First-principles data

An F atom (bonded to Si of the surface) of reacted F2 (split into F (on Si) and CH3F (with CH3 from the slab, with no bond to the surface)) on amorphous SiO2 with a surface Si-CH3 density of 4.1 nm⁻² (coverage = 0.69/nm2) was studied in r²SCAN ΔSCF on r²SCAN+rVV10 geometries (remark: not checked against measurements; one small patch, and a learned potential made the glass; other products may be lower), where its F 1s BE shift (reference: F attached to F in F2 vapor) equals -5.09 eV, its initial-state contribution to the F 1s core-level shift relative to F bonded to F in gas-phase F2 equals -3.41 eV and its F 1s binding-energy shift due to final-state effects (relative to F bonded to F in F2 gas) equals -1.68 eV.
the reaction Ti(N(CH3)2)2(NH3)Cl* → Ti(N(CH3)2)2Cl* + NH3* on N/Ti-terminated TiN(100) was studied in harmonic transition-state theory on RPBE//rev-vdW-DF2 (remark: no saddle was found on the path), where its log10 of the forward rate coefficient in s⁻¹ at 200 °C equals 7.2, its log10 of the forward rate coefficient in s⁻¹ at 300 °C equals 8.3, its log10 of the forward rate coefficient in s⁻¹ at 400 °C equals 9.0 and its log10 of the backward rate constant in site⁻¹ s⁻¹ at 300 °C and unit coverages equals 7.6.
Within PBEsol on r²SCAN geometries, the intrinsic stacking fault lying in the (111) plane of random substitutional fcc Cu0.833Al0.167 (no segregation) (remark: the same calculation in r2SCAN missed its lab check) is found to have an excess energy of the fault per unit area of -17.2 mJ/m².
N on O's site in wurtzite BeO (P63mc) (charge -1, no free-carrier scattering, 1e20 defects/cm³, averaged over directions) was studied in PBEsol (partly with r²SCAN force constants) + T-matrix and Boltzmann transport (remark: the same calculation in r2SCAN missed its lab check on dopants that give free carriers; the defect's scattering is probably a little low; the change in the bonds probably reaches beyond the atoms calculated), where its lattice thermal conductivity at 300 K with a boundary scattering length of 20 nm equals 52.7 W m-1 K-1, its lattice thermal conductivity at 300 K with a boundary scattering length of 100 nm equals 141 W m-1 K-1 and its lattice thermal conductivity at 300 K with a boundary scattering length of 1000 nm equals 258 W m-1 K-1.
Within hybrid DFT (HSE06), the complex formed by the vacancy and the vacancy in silicon (charge -1, spin 1/2, about Cs symmetry, nucleus: Si with 3 Si at 2.37 to 2.44 Å, 4.36 Å from the atom with the most spin, mean of 2 alike) (remark: the ground state is unsure; may not be the lowest state of this charge; may be spin-contaminated; not the lowest state that a search found; the isotropic part lacks core polarization) is found to have a ²⁹Si a_iso of -97.6 MHz and an A_dip(²⁹Si) (A∥ = A_iso + 2A_dip) of -4.15 MHz.
Within DFT-PBEsol, Na/F co-doped SrTiO3 perovskite (1 Na replacing Sr and 1 F replacing O per 8 f.u.) (minimum-energy configuration among those sampled, fully optimized, Cm symmetry, a ≤ b ≤ c in pseudocubic notation) (remark: not checked against measurements; omits the quantum motion that keeps real SrTiO3 non-polar; includes local shifts around the defects) is found to have an average Ti polar off-centering along a of 0.070 Å, a polar displacement parallel to b averaged over titanium sites of 0.070 Å and an avg. Ti polar shift ∥ c of 0.041 Å.
Within r²SCAN + T-matrix and Boltzmann transport, interstitial Fe in C (Fd-3m) (charge -2, no free-carrier scattering, 1e20 defects/cm³) (remark: this method missed its lab check on dopants that give free carriers) is found to have a mean defect scattering rate of 4 THz phonons of 2.3 ns⁻¹, a mean defect scattering rate of 6 THz phonons of 21 ns⁻¹, a mean defect scattering rate of 8 THz phonons of 330 ns⁻¹, a mean defect scattering rate of 12 THz phonons of 270 ns⁻¹, a mean defect scattering rate of 16 THz phonons of 250 ns⁻¹ and a mean defect scattering rate of 24 THz phonons of 220 ns⁻¹.
The etch step *WOF3 + *F → WOF4(g) (the W is an adatom, and takes F from the terrace) on W(110) with 3.5 F per nm² on its terrace (1.13 nm² cell) was studied in transition-state theory on rev-vdW-DF2//r²SCAN+rVV10 (remark: not checked against measurements; a higher saddle may lie on the way; the products lie above the transition state), where its lg(k/s⁻¹) for passage over the barrier at 25 °C equals -4.0, its lg(k/s⁻¹) for passage over the barrier at 250 °C equals 3.0 and its lg(k/s⁻¹) for passage over the barrier at 600 °C equals 6.7.
Within HSE06 on r²SCAN geometries, a Zn atom (bonded to 4 O; 3.75 Å from the defect) at an O vacancy holding one H (charge +1; as H on metal; the missing O was bonded to 2 In and 1 Zn; nearest metals In at 2.1 Å, In at 2.1 Å, Zn at 2.2 Å, In at 3.2 Å and Zn at 3.2 Å) in amorphous In-Ga-Zn oxide (In:Ga:Zn = 5:1:3) (remark: such values missed their lab check; a learned potential made the glass; the sign means little, as η is near 1) is found to have a ⁶⁷Zn quadrupole coupling C_Q (eQV_zz/h) of 15.7 MHz.
N2H4 adsorbed on the Ir(111) surface was studied in detailed balance with unit sticking on r²SCAN+rVV10//rev-vdW-DF2 (remark: the same calculation in rev-vdW-DF2 missed its lab check on binding energies), where its log10 of the desorption rate constant in s⁻¹ at 200 °C equals -3.1, its log10 of the desorption rate constant in s⁻¹ at 300 °C equals 0.4 and its log10 of the desorption rate constant in s⁻¹ at 400 °C equals 2.9.
cubic SiC (3C, F-43m) with 6.25% of the carbon atoms replaced by arsenic (3.0×10²¹ cm⁻³) (non-SOC calculation, ordered array of neutral impurities, host at its undoped r2SCAN lattice constants) was studied in HSE06 on r²SCAN geometries (remark: not checked against measurements), where its E_F relative to the CB edge (undoped host, rigid bands, equal number of added electrons) equals 0.983 eV and its rigid-band density of states at the Fermi level of the undoped host at the same electron concentration equals 5.4e+21 per eV per cm³.
a Ga vacancy near the interface of Al2O3 on GaN(0001) (3.4 Å into the GaN from interface 1, the Ga face, (0001), of GaN against Al2O3, at a site bonded to 4 N) was studied in hybrid DFT (HSE06) (remark: one site in one model), where its total spin moment in charge state -3 equals 0.00 μ_B and its R_min(N-N) across the vacancy (charge -3) equals 3.47 Å.
PdAl2 (#225) was studied in DFT (r2SCAN) (remark: not checked against measurements), where its λ_ep equals 0.416, its transport EPC constant λ_tr equals 0.415 and its ω_ln (log-averaged phonon frequency) equals 17.9 meV.
A self-supporting film (orientation (111), thickness 1.8 nm) of cobalt (#225) (9 monolayers, 300 K, transport along [10-1]) was studied in r²SCAN on rescaled PBEsol geometries (remark: not checked against measurements; a lower magnetic state may have been missed), where its ballistic electrical conductance per unit transverse length equals 26.6 G₀/nm, its ballistic conductance per unit cross-sectional area equals 1.13 ×10¹⁵ S/m², its ratio of ballistic conductance per cross-sectional area to that of the bulk equals 0.870, its conductivity relative to bulk at the same constant relaxation time equals 0.858 and its ratio of majority-spin to total ballistic conductance equals 50 %.
Within DFT-PBEsol, rutile TiO2 with 1 Si for Ti in 8 formula units ((001) film at 0% biaxial strain, space group C2/m) (remark: not checked against measurements) is found to have a lowest Γ-point optical phonon frequency (24-atom cell, no LO-TO splitting) of 72 1/cm and a highest Γ-point optical phonon frequency (24-atom cell, without LO-TO splitting) of 812 1/cm.
Within hybrid DFT (HSE06), an O vacancy with added F near the interface of orthorhombic Hf0.5Zr0.5O2(100) on amorphous SiO2 (depth into orthorhombic Hf0.5Zr0.5O2 from interface 1: 0.3 Å) (remark: one site in one model) is found to have a total spin moment in charge state +1 of 0.00 μ_B, a nearest-neighbor distance of the F atom, to Zr, charge state +1 of 2.121 Å and an IAO atomic charge of F for the defect in charge state +1 of -0.50 e.
the gas-phase reaction GeH3(hmds) → GeH2 + SiMe3(NHSiMe3) (hmds: bis(trimethylsilyl)amido) was studied in r²SCAN-D4//PBE0-D3(BJ) (remark: not checked against measurements), where its one-step enthalpy of the transition state relative to the reactants at 298 K equals 207.0 kJ/mol.
an isolated pair of neutral Fe and Au atoms (lowest electronic state found, positive if the Au end is positive) was studied in scalar-relativistic r²SCAN, where its μ at 0.8 Å separation equals 0.98 D, its μ at 0.9 Å separation equals 1.40 D, its μ at 1 Å separation equals 1.81 D, its μ at 1.1 Å separation equals 2.37 D, its μ at 1.2 Å separation equals 2.71 D and its μ at 1.3 Å separation equals 1.05 D.
Substitutional N on the O site in zinc oxide (q = -1) was studied in DFT-PBEsol, where its smallest eigenvalue of the on-site force-constant matrix of N equals 17.3 eV/Å², its intermediate principal on-site spring constant k_mid of nitrogen equals 18.3 eV/Å² and its N self-force constant along the stiffest principal axis equals 18.3 eV/Å².
Within harmonic transition-state theory on RPBE//rev-vdW-DF2, the reaction Co(acac)2* → Co(CH3C(O)CHC(CH2)O)(acac)* + H* on Si-terminated CoSi2(111) (acac: acetylacetonate) (remark: the reactant is unbound in this method, so this means little) is found to have a log10 of the forward rate coefficient in s⁻¹ at 200 °C of 11.6, a log10 of the forward rate coefficient in s⁻¹ at 300 °C of 12.1 and a log10 of the forward rate coefficient in s⁻¹ at 400 °C of 12.4.
Within rev-vdW-DF2, a bilayer of WSSe (S-W-Se from the bottom) sliding from AbA BcB to AbA CaC stacking (site letters run upward through the stack, cations lowercase and anions uppercase) (remark: not checked against measurements) is found to have a lattice const. (fixed to the 1L value) of 3.234 Å, a change in the electrostatic potential discontinuity, top-side minus bottom-side vacuum of 117.5 mV and a switchable out-of-plane polarization P_2D (half the absolute change in dipole per area) of 0.520 pC/m.
The ligand transfer F* + SiCl4 → Cl* + SiFCl3, which hands Cl to a top Zr atom (originally bonded to 6 F) on (-111) face of β-ZrF4 (periodic surface cell, 1.80 nm² in area) was studied in transition-state theory on rev-vdW-DF2//r²SCAN+rVV10 (remark: r2SCAN+rVV10 missed its lab check on barriers), where its log10(rate/s⁻¹) per free site, from the gas at 1 Torr and 150 °C equals -7.4, its log10(rate/s⁻¹) per free site, from the gas at 1 Torr and 250 °C equals -5.9, its log10(rate/s⁻¹) per free site, from the gas at 1 Torr and 350 °C equals -4.9, its log10 of the rate coefficient in s⁻¹ for crossing the activation barrier from the adsorbed state, 150 °C equals -0.4, its log10 of the rate coefficient in s⁻¹ for crossing the activation barrier from the adsorbed state, 250 °C equals 1.8 and its log10 of the rate coefficient in s⁻¹ for crossing the activation barrier from the adsorbed state, 350 °C equals 3.3.
interstitial O near the interface of amorphous Al2O3 on amorphous InGaZnO4 (0.5 Å into the amorphous InGaZnO4 from interface 1, bonded to 1 O at charge +2, bonded to 2 Ga + 1 Zn at charge -2) was studied in hybrid DFT (HSE06) (remark: one site in one model; includes a wider rearrangement of the stack; the defect moves or rebonds away from this site; not converged with the cell's size; this method missed its lab check), where its effective electron correlation energy, U_eff, of the defect in charge state -1 equals -0.92 eV.
The complex formed by a H interstitial defect and a native O interstitial in ferroelectric orthorhombic hafnia (charge 0, spin 1/2, about C1 symmetry, nucleus: Hf with 7 O at 2.09 to 2.21 Å, 3.6 Å from the atom with the most spin) was studied in PBEsol on HSE06 geometries (remark: this charge is never the stable one; the electron may be partly the host's own), where its net unpaired spin inside the atomic Voronoi polyhedron equals 0.004 electrons.
the gas-phase ion-pair formation e⁻ + SiMe3I → SiMe2I⁺ + CH3⁻ + e⁻ was studied in ωB97M-V//ωB97X-D3(BJ) (remark: not checked against measurements), where its thermochemical threshold at 0 K equals 10.43 eV.
Within DFT-PBEsol, site-exchange disorder in titanium trialuminide (#139) (D0₂₂ structure, long-range order parameter S = 0.75, with 1 for perfect order and 0 for a random alloy) is found to have a theoretical density of 3.38 g/cm³ and a (V − V_perfect)/V_perfect at equal number of lattice sites (uncertainty ≥ 0.5 pp) of 1.4 %.
Ca/V co-doped rocksalt AlN with 4.17% Ca and 2.08% V on the cation sites (zero external stress, random alloy modelled by one Al45Ca2VN48 SQS) was studied in DFT (LDA) (remark: the same calculation in HSE06 missed its lab check), where its computed band-gap energy (counting any defect levels) equals 0.58 eV.
the aqueous oxidation of the Si-H bond of SiH(GeH3)2-H (a cluster model of SiGe) by HO2⁻ (3 further explicit waters, etchant at 1 mol/L, multistep oxidation) was studied in PBE0-D3(BJ)/SMD//B3LYP-D4 (remark: this method missed its lab check), where its G(reactant complex) − G(separated reactants) at 25 °C equals 22.2 kJ/mol, its ΔG‡(TS1) vs. separated reactants (Si–O formation, 25 °C) equals 34.9 kJ/mol, its free energy ΔG of the reaction intermediate referenced to infinitely separated reactants (adduct, 25 °C) equals 19.3 kJ/mol, its ΔG‡ of TS2 for H transfer with O–H formation, Si–H cleavage and O–O cleavage at 25 °C, measured from the separated reactants equals 72.6 kJ/mol and its Gibbs free energy of the product complex relative to the separated reactants at 25 °C equals -410.4 kJ/mol.
the gas-phase dissociative electron attachment e⁻ + W(C2Me2)(CO)4 → W(CO)4⁻ + MeC≡CMe (C2Me2: 2-butyne) was studied in ωB97M-V//ωB97X-D3(BJ) (remark: not checked against measurements), where its thermochemical threshold at 0 K equals 0.70 eV.
an individual Rh atom on the (100) surface of Cu was studied in r²SCAN+rVV10 (remark: this method missed its lab check on metal adatoms), where its E_ads (vs. isolated atom, negative = bound) equals -4.096 eV.
silicon–hydrogen bond scission in SiHF2-H on reaction with OH⁻ under aqueous conditions (3 additional explicit water molecules, 1 M etchant, associative mechanism) was studied in ωB97M-V/C-PCM//B3LYP-D4 (remark: this method missed its lab check; no saddle was found, so a constrained structure stands in for it), where its Gibbs free energy of the first transition state (Si-O bond formation and H transfer) relative to the separated reactants at 25 °C equals 34.7 kJ/mol and its free energy of the third transition state (Si–O bond forming, hydrogen transfer) with respect to the isolated reactants at 25 °C equals 7.4 kJ/mol.
Within DFT (r2SCAN), an unsupported nanowire of diameter 0.79 nm with its axis along [100], made of nickel monoaluminide (#221) (12 atoms per unit cell, composition Al6Ni6) is found to have a fraction of bulk bonds broken in the ideal cut (bond cutoff 2.97 Å) of 31 % and a proportion of under-coordinated atoms in the unrelaxed, as-cut geometry of 83 %.